First-principles data

1. *CHCHCH(O)CHCCC → *CCHCH(O)CHCCC + *H over Ru(10-11): RPBE//rev-vdW-DF2 (remark: not checked against measurements) reaction energy with each species adsorbed separately -0.69 eV
2. surface decomposition of Al(CH2CHCH2)* to Al* + CH2CHCH2* on the mixed Al/Rh termination of RhAl(110): r2SCAN+rVV10//rev-vdW-DF2 (remark: this method puts whole depositions too far uphill) reaction energy with each species adsorbed separately -0.02 eV
3. clean molybdenum (110) surface, reaction C6H6N* + H2 → aniline + H* at a full inhibitor layer of aniline (bound by aniline → C6H6N* + ½ H2; 2.6 per nm²), A = 1.54 nm² per cell: r2SCAN+rVV10 (remark: this method missed its lab check on layers' densities and losses) ΔE_rxn (separated reactants → adsorbed products) -0.27 eV, E(separated products) − E(separated reactants) 2.42 eV, reaction energy from the separated reactants to the separated products, with the surface annealed 2.03 eV, desorption energy E_des of the gas-phase product 2.69 eV
4. the reaction HI* + O* → OH* + I* on W(110): r2SCAN+rVV10//rev-vdW-DF2 (remark: not checked against measurements) reaction energy with each species adsorbed separately -1.25 eV
5. hydrogenated amorphous SiCN with 39 atomic percent hydrogen (simulated as Si36N22C28H54), reaction Si-H + CH3OH → Si-OCH3 + H2 of one molecule with one Si-H bond, for cleavage of one typical Si–H bond of length 1.49 Å, Si center bound to 1 H, 2 N and 1 C, departing H bound to 1 Si: rev-vdW-DF2 on r2SCAN+rVV10 geometries (remark: the same calculation in r2SCAN+rVV10 missed its lab check on reaction energies; the glass is a bond-switching model) reaction energy E_rxn (w.r.t. the isolated molecule and bare glass, by-product outgassed, negative if downhill) -0.92 eV
6. *CH3N(CH2)CH2CH(CH3)O → *CH3N(CH)CH2CH(CH3)O + *H over Ni(111): optB88-vdW//rev-vdW-DF2 (remark: not checked against measurements) reaction energy with each species adsorbed separately 0.03 eV
7. Nb(110) with 0.8 Cl per nm² on its terrace, etch step *NbO + *Cl → NbOCl(g) (the Nb is an adatom, and takes Cl from the terrace), 1.23 nm² cell: RPBE//r2SCAN+rVV10 (remark: not checked against measurements; its electronic state is in doubt) reaction energy to the adsorbed products, before desorption 0.24 eV, reaction energy to the adsorbed product in its lowest form found -0.10 eV
8. the reaction Ir(Cp)* + H* → Ir* + CpH* on Al/Ir-terminated IrAl(110): rev-vdW-DF2 (remark: this method puts whole depositions too far uphill) reaction energy with each species adsorbed separately 0.84 eV
9. surface reaction BC(ads) → B(ads) + C(ads) on RuAl(100) with Al termination: r2SCAN+rVV10//rev-vdW-DF2 (remark: not checked against measurements) reaction energy with each species adsorbed separately 1.73 eV
10. hydroxylated monoclinic ZrO2(001) with 7.5 bridging OH/nm², reaction O-H* + O-HfCl3* → (O)2HfCl2* + HCl (later ligand exchange; following O-H* + HfCl4 → O-HfCl3* + HCl; the grafted Hf is bonded to two O and one OH of the surface), A = 1.07 nm² per surface cell: RPBE//r2SCAN+rVV10 (remark: not checked against measurements) reaction energy ΔE_r to the isolated products 1.58 eV, reaction energy including product desorption, at the best site found 0.93 eV, reaction energy to the adsorbed products, before desorption 1.51 eV, desorption energy E_des (gaseous product) 0.07 eV
11. amorphous SrTiO3, reaction Ti-O + H2O → Ti-OH + H-O of one molecule with one Ti-O bond, at one 1.83 Å bond picked as typical, with the attacked Ti bonded to 5 O, and the leaving O to 2 Ti and 2 Sr at angles of 90°, 94° and 129° to the bond: r2SCAN on r2SCAN+rVV10 geometries (remark: the same calculation in r2SCAN+rVV10 missed its lab check on reaction energies; a learned potential made the glass; other bonds change too; the search is unsure in glasses with a metal; the attacked bond doesn't fully break) reaction energy relative to the gas-phase molecule and the pristine glass (negative = exothermic) 0.03 eV
12. AlN(10-10) surface with one NH2 bonded to each topmost Al atom and one H to each topmost N atom, reaction N-AlMeCl* + H → N-AlCl(CH2)* + H2 (hydrogen abstraction by a radical; following N-H* + AlMe2Cl → N-AlMeCl* + CH4; the grafted Al is bonded to one N and one NH2 of the surface), in-plane supercell area of 0.93 nm²: HSE06-D3(BJ)//r2SCAN+rVV10 (remark: not checked against measurements) net energy change from isolated reactants to isolated products -0.09 eV, energy of reaction with all products still adsorbed, relative to the isolated reactants -0.15 eV, desorption energy of the gaseous byproduct 0.06 eV
13. Me-amd* + SiI3* formation from SiI3N(C(CH3)(NCH3))(CH3)* on (111)-oriented, Si-terminated NiSi2, Me-amd: N,N'-dimethylacetamidinate: optB88-vdW//rev-vdW-DF2 (remark: not checked against measurements; a lower, chelated state may have been missed) reaction energy with each species adsorbed separately -1.51 eV
14. reaction Mo(N(CH3)2)* → Mo(CH3NCH2)* + H* on Si-terminated Mo5Si3(110): RPBE//rev-vdW-DF2 (remark: this method puts whole depositions too far uphill) reaction energy with each species adsorbed separately 0.66 eV
15. OSG (SiCOH) with one methyl group per Si atom (modeled as Si22C22O33H66), reaction Si-CH3 + NH3 → Si-NH2 + CH4 of one molecule with one Si-CH3 bond, for one 1.84 Å Si–C bond selected for low transition-state energy, attacked Si coordinated by 3 O and 1 C, leaving C by 3 H and 1 Si, at 110°, 111° and 113° to the breaking bond: PBE0-D3(BJ) on r2SCAN+rVV10 geometries (remark: the same calculation in r2SCAN+rVV10 missed its lab check on reaction energies; the glass is a bond-switching model) reaction energy E_rxn (w.r.t. the isolated molecule and bare glass, by-product outgassed, negative if downhill) -0.67 eV
16. reaction Rh(hfac)(CO)2* + O* → Rh(CF3C(O)CC(CF3)O)(CO)2* + OH* on Rh(211), hfac: hexafluoroacetylacetonate: RPBE//rev-vdW-DF2 (remark: this method puts whole depositions too far uphill) reaction energy with each species adsorbed separately -0.43 eV
17. reaction AlH3Cl* + Cu* → AlH2Cl* + CuH* on Cu(111): rev-vdW-DF2 (remark: this method puts whole depositions too far uphill) reaction energy with each species adsorbed separately 0.16 eV
18. the reaction CH3NH* → CH2NH* + H* on Si-terminated hexagonal MoSi2(10-11): rev-vdW-DF2 (remark: not checked against measurements) reaction energy with each species adsorbed separately 0.18 eV
19. Re(0001) with 3.8×10¹⁴ F/cm² on its terrace, etch step *ReF + *F → ReF2(g) (the Re is an adatom, and takes F from the terrace), surface area of 1.05 nm² per cell: RPBE//r2SCAN+rVV10 (remark: not checked against measurements) reaction energy to the adsorbed products, before desorption -0.37 eV, reaction energy to the adsorbed product in its lowest form found -0.46 eV
20. CH2OH* → CH2* + OH* step on Si-terminated RhSi(011), MnP prototype, with b < a < c: rev-vdW-DF2 (remark: not checked against measurements) reaction energy with each species adsorbed separately -1.18 eV
21. otherwise adsorbate-free Si(001)-(2×1), reaction GeH2C4H9* → GeH2* + H* + CH2C(CH3)2(g) (β-hydride elimination; the group's β H atom goes to a surface Si atom that is three or more bonds from its site) at the two atoms of one dimer (Si-GeH2C4H9 and Si-H), A = 2.36 nm² per surface cell: HSE06-D3(BJ)//r2SCAN+rVV10 (remark: not checked against measurements) reaction energy ΔE_r to the isolated products 2.19 eV
22. splitting of SiH2OCH3* into CH3O* and SiH2* on the TaSi2(10-12) surface with silicon as the outermost layer: RPBE//rev-vdW-DF2 (remark: not checked against measurements; the surface itself rearranges) reaction energy with each species adsorbed separately -0.17 eV
23. reaction Cu(iPr-amd)* + H* → Cu* + HiPr-amd* on Al-terminated θ-CuAl2(001), HiPr-amd: N,N'-diisopropylacetamidine, iPr-amd: N,N'-diisopropylacetamidinate: optB88-vdW//rev-vdW-DF2 (remark: this method puts whole depositions too far uphill; the surface itself rearranges) reaction energy with each species adsorbed separately 0.08 eV
24. the reaction CHCC* → CH* + C2* on Ni-terminated δ-Ni2Si(100) (axes b < a < c): RPBE//rev-vdW-DF2 (remark: not checked against measurements) reaction energy with each species adsorbed separately 0.47 eV